First-principles data

| formula | symmetry | system | functional | remark | result | expt. |
|---|---|---|---|---|---|---|
| TaW3S8 | Imm2 | neutral W vacancy (site 1 of 2), 24-atom cell, from the pure elements | optB88-vdW | doubtful: it includes the strain energy of another functional's geometry | energy of formation 5.7 eV | - |
| SrPtAl6 | P4/mmm | - | r2SCAN-L | doubtful | density of states within about 0.4 eV of the Fermi energy 0.271 states/eV per atom | - |
| monoclinic CoSi | P2_1/c, no. 14 | - | OFR2 | doubtful: it includes the strain energy of another functional's geometry | formation energy per atom -0.6 eV per atom | CoSi (FeSi type, P213): formation enthalpy = -24 kcal/mol |
| tetragonal Ta3Ru2Al | P4/mmm, no. 123 | point defect V_Ru^{0}, 24-atom cell | r²SCAN | - | density of states within about 0.4 eV of the Fermi energy 0.670 states/eV per atom | - |
| monoclinic BaNb2O6(010) surface | C2/m, no. 12 | 7.8 Å film | HISS | - | E_vac − E_VBM 7.8 eV | - |
| orthorhombic Y2PtZn3 | Pmm2, no. 25 | point defect Cd_Zn (next to 2 Pt and 1 Zn), 1 in 24 | r²SCAN | - | density of states within about 0.4 eV of the Fermi energy 0.590 states/eV per atom | - |
| monoclinic Y4SnSbS2 | P2/m, no. 10 | - | LDA | - | atomic volume 24 Å^3/atom | - |
| trigonal Rb4Al3InBi4H4 | P3m1, no. 156 | - | r²SCAN | - | atomic volume 29 Å^3/atom | - |
| cubic Ta3Al2C(001) surface | P4_132, no. 213 | 8.8 Å film | MS1 | doubtful: it includes the strain energy of another functional's geometry | specific surface energy 2.9 J/m² | - |
| monoclinic SrMg2Bi2(110) surface | C2/m, no. 12 | 9.0 Å film | PBEsol | - | EA 3.7 eV | - |
| beta-ZrSi | - | - | r2SCAN+rVV10 | - | density of states within about 0.4 eV of the Fermi energy 0.316 states/eV per atom | - |
| monoclinic Mg2Pt3Pd2 | C2/m, no. 12 | point defect Cu_Pt (next to 3 Mg, 5 Pd and 4 Pt), 1 in 12 | PBEsol | - | a 8.560 Å; unit cell dimension b 3.985 Å; c lattice constant 6.256 Å; ⟨d_NN⟩ (dopant site, 12-fold coordination) 2.736 Å; relative change in volume per atom -0.681 % | - |
| monoclinic Cd4ZnS4Se | Cm, no. 8 | point defect V_Cd^{0} (site 3 of 4), 30-atom cell, from the pure elements | r2SCAN+D4 | doubtful | energy of formation 4.4 eV | - |
| orthorhombic KNaTa2O6 | Amm2, no. 38 | point defect Na_K^{0}, 40-atom cell, from the pure elements | HSE06 | doubtful: it includes the strain energy of another functional's geometry | energy of formation 0.1 eV | - |
| Pd2NiAu3Sn6 | C2/m | (100) surface, 10.8 Å film | WC | - | workfunction 4.1 eV | - |
| SrCaPtAu | F-43m | - | TM | doubtful: it includes the strain energy of another functional's geometry | formation energy per atom -0.6 eV per atom | - |
| tetragonal Ti3Sn(100) surface | I4/mmm, no. 139 | 6.0 Å film | optPBE-vdW | - | density of states within about 0.2 eV of the Fermi energy 1.435 states/eV per atom | - |
| tetragonal MnCo2Al3(110) surface | P4/mmm, no. 123 | 8.0 Å film | PBEsol | - | density of states within about 0.2 eV of the Fermi energy 0.660 states/eV per atom; spin polarisation in the vicinity of the Fermi level -12.70 %; maximum atom-resolved spin moment 2.816 μB | - |
| monoclinic LaCN2F(110) surface | P2_1/m, no. 11 | 6.3 Å film | HISS | doubtful: the cells may differ in a second way, such as a distortion that only some of them made, so their differences needn't come from the stated change | calculated min. direct gap 5.445 eV | - |
| InGeS3 | - | point defect Ge_S^{0} (site 3 of 3) in a sheet, 30-atom cell, from the pure elements | r2SCAN+D3(BJ)-ATM | - | energy of formation 2.5 eV | - |
| cubic Pb3CdS4 | Pm-3m, no. 221 | - | LAK | - | density of states within about 0.4 eV of the Fermi energy 0.085 states/eV per atom | - |
| cubic Nb8Mn3Fe5 | Pm-3m, no. 221 | - | BLYP | - | calculated VBM–CBM gap 0.0 eV | - |
| monoclinic Cr2Cu2SbS6 | C2/m, no. 12 | - | LDA | - | conduction-band effective mass 0.58 m_0 | - |
| rhombohedral Al3C | R-3m, no. 166 | point defect Ge_Al (12-fold site), 1 in 21 | AM05 | doubtful: it includes the strain energy of another functional's geometry | substitution energy E_sub -0.2 eV | - |
| TaNb2WC3 | R3m | neutral W-on-Ta antisite, 28-atom cell, from the pure elements | HSE06 | doubtful: it includes the strain energy of another functional's geometry | energy of formation 1.0 eV | - |
| triclinic Cu4ZnCdSi2S4Se4 | P1, no. 1 | - | mBJ | - | conduction-band effective mass 0.25 m_0 | - |
| Hf4CN3 | P4/mmm | neutral N-on-C antisite, 32-atom cell | r²SCAN | - | density of states within about 0.4 eV of the Fermi energy 0.260 states/eV per atom | - |
| tetragonal MgLa3Al2 | P4/mmm, no. 123 | - | HSE06 | doubtful: it includes the strain energy of another functional's geometry | formation energy per atom -0.4 eV per atom | - |
| orthorhombic Sb2OS2 | Cmc2_1, no. 36 | - | WC | doubtful: it relaxed to a cell whose proportions differ from the given one's by over 8% | conduction-band effective mass 0.44 m_0 | - |
| Li4LaSb3O8 | I4mm | - | HSE06 | - | calculated VBM–CBM gap 1.0 eV | - |
| tetragonal Co5Si(110) surface | P4/mmm, no. 123 | 5.4 Å film | PBEsol | - | average nearest-neighbour interatomic distance 2.323 Å; distance between the top and bottom atomic planes of the slab 4.160 Å; closest atom–atom distance 2.256 Å | - |
| tetragonal TaRuCo2 | I4/mmm, no. 139 | point defect V_Ta^{0}, 32-atom cell, from the pure elements | PET-OMat-S (machine-learned potential) | - | energy of formation 3.8 eV | - |